potassium hexachloropalladate(IV) (#225) by PBE => D_calc 2.66 g/cm^3, formation energy with respect to competing phases -92 meV atom⁻¹, E_coh 2.76 eV per atom